monoclinic hafnium zirconate [Pc, no. 7], O_{i}–O_{i}, polar orthorhombic phase, Hf and Zr in alternate (001) planes, charge -1, spin 1/2, about C1 symmetry, nucleus: Hf with 7 O at 2.06 to 2.24 Å, 2.06 Å from the atom with the most spin by DD-PBE0 on HSE06 geometries (remark: this charge is never the stable one) → N↑ − N↓ in the atom's Voronoi cell -0.008 electrons
gas-phase dissociative electron attachment e⁻ + APTES → Si(OEt)3⁻ + NH2CH2CH2CH2, parent molecule: (3-aminopropyl)triethoxysilane by B2GP-PLYP-D3(BJ)//ωB97X-D3(BJ) (remark: not checked against measurements) → 0 K thermochemical threshold energy 2.61 eV
polar orthorhombic (Pca21) HfO2 with In on 12.5% of the cation sites and Ta on 12.5% of the cation sites, stress-free, one quasi-random Hf24In4Ta4O64 cell, uniform polarization reversal with oxygen crossing the cation planes, through Pbcm by GGA-PBEsol (remark: not checked against measurements) → polarisation switching barrier 155.0 meV per formula unit, relative energy of the reversed state (initial state = 0, dopants not redistributed) 2.1 meV per formula unit, half the switched polarization along c 68.6 μC/cm²
W [Im-3m], in biaxial tension in (111), equal strains in the plane, free along its normal by r²SCAN → lowest normal-mode frequency of a small supercell at biaxial strain ε = 10% (centre-of-mass translations omitted, negative for an unstable mode) 2.17 THz
gaseous Ge(NH2)2, name: diamidogermanium by ωB97M-V without VV10//ωB97X-D3(BJ) (remark: not checked against measurements) → electronic contribution to the mean static polarizability 7.87 Å³
O-deficient orthorhombic Pca2_1 HfO2 with uncompensated vacancies on 1.56% of the O sites, stress-free, Hf32O63 cell, uniform polarization reversal with oxygen crossing the cation planes, through Pbcm by r2SCAN+rVV10 → saddle-point volume per cation site 32.09 Å³, calculated band gap E_g (at the transition state) 2.49 eV
*SiI3CH2CHCH2 → *CH2CHCH2 + *SiI3 on the Si-terminated (111) facet of CoSi2 by RPBE//rev-vdW-DF2 (remark: not checked against measurements) → surface reaction energy ΔE, each adsorbate in its own cell -0.54 eV
elemental silicon, point defect Al_{Si}, charge -1 by HSE → direction-independent on-site spring constant k of aluminum 11.9 eV/Å²
Sc-doped wurtzite AlN with Sc on 16.7% of cation sites, filling adjacent (0001) planes one after another, stress-free, Al40Sc8N48 cell, uniform polarization reversal through the layered hexagonal structure by r2SCAN+rVV10 → saddle-point volume per cation site 20.92 Å³, c/a (TS) 1.304, calculated band gap E_g (at the transition state) 3.17 eV
native oxide of Co metal (wurtzite CoO(0001) model, 5.7 bridging OH groups per nm²), reaction [C4H9S]* + HfCl4 → Cl* + [C4H9S]HfCl3 at a full inhibitor layer of butanethiol (bound by BuSH + OH* → C4H9S* + H2O; 5.7 per nm²), less one molecule per cell,, 1.40 nm² cell, gas at 10 Pa by transition-state theory on optB88-vdW//r2SCAN+rVV10 (remark: not checked against measurements; from a constrained structure, not a true saddle; the constraint may raise the top; the products lie above the transition state; this method nearly closes the oxide's gap; with estimated vibrations) → log10(r_net / s⁻¹) per site at 150 °C, competing reactions neglected -10.2, log10(r_net / s⁻¹) per site at 250 °C, competing reactions neglected -7.1, log10(r_net / s⁻¹) per site at 350 °C, competing reactions neglected -5.1
RhCl(PF3)(a) → RhCl(a) + PF3(a) on the rhodium (211) surface by RPBE//rev-vdW-DF2 → intrinsic activation energy of the surface step, from the adsorbed reactant 0.46 eV
gas-phase reaction SiF2I2 → SiF2I + I by PBE0-D3(BJ) → molar enthalpy of reaction at 298 K 300.2 kJ/mol, reaction entropy change, ΔS_r, at 298 K and 1 bar 144 J/(mol K)
balanced reaction RuO4(g) + 4 CH3OH(g) ⟶ Ru(s) + 4 H2O(g) + 4 HCHO(g) by rev-vdW-DF2 (remark: this method missed its lab check, putting depositions too far uphill) → reaction energy without zero-point or thermal corrections -1.75 eV, ΔG_rxn (200 °C, each gas at 1 bar) -4.22 eV, ΔG_rxn (300 °C, each gas at 1 bar) -4.66 eV, ΔG_rxn (400 °C, each gas at 1 bar) -5.10 eV
polar orthorhombic (Pca21) ZrO2 with Ga on 3.12% of the cation sites and Ta on 3.12% of the cation sites, stress-free, one quasi-random Zr30GaTaO64 cell by HSE → mean static dielectric constant at fixed strain 25.5, long-axis (a) static dielectric constant, strain-clamped 20.9, b-axis static k value at fixed strain 27.7, ε_cc(0) at fixed strain, c being the polar axis 27.8
ZnTe [F-43m], N on Te's site next to interstitial H, charge 0, C3v symmetry, local vibrational mode: the 3rd highest of 5, 2-fold degenerate by r²SCAN → harmonic vibrational wavenumber 488 cm-1, harmonic mode frequency ω (64-site supercell, Brillouin zone sampled at one point) 485 cm-1, harmonic frequency with the defect's H replaced by D 463 cm-1, localised-mode wavenumber in the harmonic approximation for ¹⁵N rather than ¹⁴N on the defect's N site 474 cm-1
the aqueous cleavage of the Ga-O bond of Ga(OH)2(H2O)-OGa(OH)2(H2O) (a cluster model of Ga2O3) by HF2⁻, 3 further explicit waters, etchant at 1 mol/L, a path on which the metal first binds the new group by ωB97M-V/SMD//B3LYP-D4 (remark: this method missed its lab check; includes the metal's uptake of water; the metal may hold too few waters; forms with a further bridge, which can be much lower, were left out) → ΔG of the reactant complex vs. separated reactants (25 °C) 10.4 kJ/mol, free energy of intermediate 1 (bond not yet cleaved, new ligand other than water bound to the metal) at 25 °C with respect to the separated reactants -9.8 kJ/mol, relative Gibbs energy ΔG of INT2 (bond uncleaved, incoming non-water group bound to the metal, 25 °C, separated reactants as zero) -37.8 kJ/mol, Gibbs free energy of the product complex relative to the separated reactants at 25 °C -16.3 kJ/mol
clean alpha-Al2O3 (0001), ordered monolayer of the phosphonic acid C6H7O3P (R-PO(OH)2 → RPO3H* + H*, R = phenyl, H* on a surface anion), 5.11 molecules per nm², 2 per cell by rev-vdW-DF2 (remark: this kind of calculation missed its lab check; such changes were mostly too negative; protons moved, so the layer isn't quite the equation's product; includes a rearrangement of the surface) → change in work function after coating, taken as the vacuum-level step with band bending neglected -0.60 eV
3-layer stack of WSi2N4 in AbBcBbA CaAbAaC AbBcBbA stacking, sites lettered from the bottom, anions in capitals by HSE06 on r2SCAN+rVV10 geometries (remark: not checked against measurements) → CBM weight on layer 2 from the bottom 0.00 %, CBM weight on layer 3 from the bottom 50 %
indium monoarsenide, point defect Te_{As}, charge +1, no free-carrier scattering, 1e20 defects/cm³ by HSE06 (partly with r2SCAN force constants) + T-matrix and Boltzmann transport (remark: the same calculation in r2SCAN missed its lab check on dopants that give free carriers; the defect's scattering is probably a little low) → phonon heat conductivity at a temperature of 200 K 29.0 W m⁻¹ K⁻¹, phonon heat conductivity at a temperature of 400 K 14.8 W m⁻¹ K⁻¹, phonon heat conductivity at a temperature of 600 K 9.65 W m⁻¹ K⁻¹
amorphous SiO2 with one OH group to six Si (modelled as Si36O75H6), reaction Si-OH + HCl → Si-Cl + H2O of one molecule with one Si-OH bond, at one 1.62 Å bond picked for a low product, with the attacked Si bonded to 4 O, and the leaving O to 1 H and 1 Si at an angle of 124° to the bond by PBE0-D3(BJ) on r2SCAN+rVV10 geometries (remark: the same calculation in r2SCAN+rVV10 missed its lab check on reaction energies; the glass is a bond-switching model) → ΔE_r (free gas + empty glass → reacted glass + free gaseous byproduct, < 0 if favorable) 0.06 eV
(100) face of MgO with no adsorbed species, recoil ejection of O from the surface, kick along the outward normal to the O atom, which has 5 O-Mg bonds to the surface and is outermost, 1.41 nm² cell at 0 K, one trajectory after a recoil of 11.16 eV by r2SCAN molecular dynamics → restoring force on the oxygen atom at t = 4.7 fs 2.56 eV/Å, restoring force on the oxygen atom at t = 9.7 fs 4.12 eV/Å, restoring force on the oxygen atom at t = 14.36 fs 4.48 eV/Å, restoring force on the oxygen atom at t = 20.94 fs 3.47 eV/Å, restoring force on the oxygen atom at t = 29.06 fs 2.40 eV/Å, restoring force on the oxygen atom at t = 37.31 fs 1.68 eV/Å
surface step CH3NC(CH3)NCH* + O* → CH3NC(CH3)NC* + OH* on the (111) face of copper by rev-vdW-DF2 → C-H separation at the saddle point for the dissociating bond 1.34 Å, H···O distance in the TS geometry (bond making) 1.26 Å, imaginary frequency of the transition state (magnitude, rigid slab) 1378 cm-1, Bader charge on the adsorbate in the transition state (net) -0.98 e, change in forward activation energy on including zero-point energy -0.15 eV
the gas-phase dissociative ionization e⁻ + B(AsH3) → B⁺ + AsH3 + 2 e⁻ by CCSD(T)//ωB97X-D3(BJ) (remark: not checked against measurements) → 0 K thermochemical threshold energy 8.41 eV
perovskite-type SrTiO3 co-doped on the Ti sublattice with 1 Ga and 1 Nb per 4 formula units, lowest arrangement found, stress-free, space group P4, pseudocubic axes a ≤ b ≤ c by r2SCAN+rVV10 (remark: this method missed its lab check; functionals disagree on whether it's polar; the cell is polar, so this may be a frozen ferroelectric's response; omits the quantum motion that keeps real SrTiO3 non-polar) → polar soft-mode frequency ω_SM along a 65 cm-1, frequency of the soft mode polarized along b 65 cm-1, c-axis soft-mode frequency 101 cm-1, soft-mode fraction of the ionic dielectric tensor component ε_ion,aa 0.12, soft-mode share of the b-axis lattice permittivity 0.12, fractional soft-mode contribution to ε_ion along c 0.82
surface scission of the Ni–CH3CH(CH3)NC(CH2)NCH(CH3)CH3 bond, Ni(CH3CH(CH3)NC(CH2)NCH(CH3)CH3)* → Ni* + CH3CH(CH3)NC(CH2)NCH(CH3)CH3*, on NiSi(111) with mixed Ni/Si termination by r2SCAN+rVV10//rev-vdW-DF2 (remark: the same calculation in rev-vdW-DF2 missed its lab check) → intrinsic activation energy of the surface step, from the adsorbed reactant 0.77 eV
orthorhombic disilicon dinitride oxide [Cmc2_1, no. 36], point defect Zn_{Si}, charge -2, atom: O with 1 Si at 1.56 Å and 1 Zn at 1.88 Å, 1.9 Å from the defect by PBEsol ΔSCF on r2SCAN geometries (remark: such values missed their lab check) → O 1s core-electron binding energy shift (ΔCEBE) relative to the pristine lattice -3.33 eV
gaseous CoCp⁺, quartet, cation of: (cyclopentadienyl)cobalt by ωB97X-D3(BJ) → Hirshfeld partial charge on cobalt 0.71 e, charge on the Cp moiety from Hirshfeld population analysis 0.29 e, Co Hirshfeld spin population 2.53, Hirshfeld spin population of the cyclopentadienyl (Cp) group 0.47
intact H2 molecule in the interstitial space of amorphous In–Ga–Zn oxide (In/Ga/Zn = 5/1/6), mean over sites beside voids by r2SCAN + transition-state theory (remark: a learned potential made the glass; not checked against measurements) → decimal logarithm of the per-second rate of the lowest-barrier step from H2 to a metal-bonded H plus a hydroxyl group at 100 °C, charge 0 7.7, decimal logarithm of the per-second rate of the lowest-barrier step from H2 to a metal-bonded H plus a hydroxyl group at 250 °C, charge 0 8.9, decimal logarithm of the per-second rate of the lowest-barrier step from H2 to a metal-bonded H plus a hydroxyl group at 400 °C, charge 0 9.6
Ru/Mo(211) (single adatom) by transition-state theory on PBEsol with r2SCAN+rVV10's prefactor (remark: the same calculation in r2SCAN+rVV10 missed its lab check on barriers; the prefactor is assumed, and may be tenfold off) → per-path rate constant for adatom exchange with a surface atom at 25 °C 5e-11 s⁻¹, per-path rate constant for adatom exchange with a surface atom at 100 °C 1.8e-06 s⁻¹, per-path rate constant for adatom exchange with a surface atom at 250 °C 0.29 s⁻¹, per-path rate constant for adatom exchange with a surface atom at 400 °C 230 s⁻¹
SiMe3(NHSiMe3) adsorbed on bare monoclinic WO3(001), coverage 0.92 per nm², reacted: split into Si2C5H16N (on O) and CH3O (with O from the surface, unbound), 1 Si-C bond opened by r2SCAN+rVV10 (remark: not checked against measurements; electrons probably enter the slab's conduction band, so it's sensitive to the cell and method; other products may be lower) → adsorption energy of the reacted state relative to the gas-phase molecule (negative if exothermic) -1.48 eV
HfO2 (Pca2₁) doped with Si at 6.25% of the cation sublattice, (111) film at 0% biaxial strain, one quasi-random Hf30Si2O64 cell, uniform polarization reversal with the polar and spacer layers swapping roles by LDA (remark: the same calculation in r2SCAN+rVV10 missed its lab check; another path to the same state is lower; real films switch at far lower fields) → E_c,int from the path's maximum slope, forward direction 13.5 MV/cm, intrinsic coercive field from max. dE/dP along the path, backward switching 13.5 MV/cm
the gas-phase dissociative ionization e⁻ + GaMe(OSiH3) → GaMe + SiH3O⁺ (rearranged) + 2 e⁻ by PBE0-D3(BJ)//ωB97X-D3(BJ) (remark: not checked against measurements) → 0 K thermochemical threshold energy 9.38 eV